First-principles data

1. orthorhombic BeSiN2 (Pna21): the study of doping limits (r2SCAN, against HSE06's band edges) p-type doping limit above the valence-band top 1.60 eV, n-type doping limit below the conduction-band bottom 1.74 eV, higher doping limit 1.74 eV
2. Dy<sub>5</sub>Si<sub>2</sub>B<sub>8</sub> (P4/mbm, no. 127): r²SCAN density 7.51 g/cm³, states at Fermi level 0.28 per eV per atom
3. ordered Cd<sub>0.125</sub>Zn<sub>0.875</sub>O (P3m1, no. 156): r²SCAN shear modulus 37 GPa, Young's modulus 102 GPa
4. BaMg<sub>2</sub>S<sub>3</sub> (Immm, no. 71): r²SCAN density 3.38 g/cm³, energy above competing phases 22 meV/atom, cohesive energy 4.28 eV/atom
5. ZrCo<sub>5</sub>Si<sub>3</sub> (P6<sub>3</sub>/m, no. 176): r²SCAN density 7.22 g/cm³, energy above competing phases 9 meV/atom, cohesive energy 5.33 eV/atom, states at Fermi level 0.47 per eV per atom
6. BiSnSe<sub>2</sub>Br (Pnma, no. 62): r2SCAN+rVV10 volume 30.8 Å³ per atom
7. β-GeSe<sub>2</sub> (P2<sub>1</sub>/c, no. 14): HSE06+D3 volume 27.7 Å³ per atom
8. Bi<sub>2</sub>MgTe<sub>4</sub> (R-3m, no. 166): r²SCAN density 6.70 g/cm³, energy above competing phases 21 meV/atom, cohesive energy 2.66 eV/atom
9. Tl24PbZn7Cl40 (I-4m2), (110) surface: r²SCAN surface energy 0.15 J/m²
10. BaYCuTe<sub>3</sub> (Cmcm, no. 63): r2SCAN+rVV10, without spin-orbit coupling, averaged at 300 K, over all directions mean hole mass 0.48 mₑ
11. Ru2MoAl (Fm-3m): r²SCAN shear modulus 122 GPa, Young's modulus 317 GPa
12. elpasolite Rb<sub>2</sub>NaYF<sub>6</sub> (Fm-3m, no. 225): r²SCAN shear modulus 23 GPa, Young's modulus 58 GPa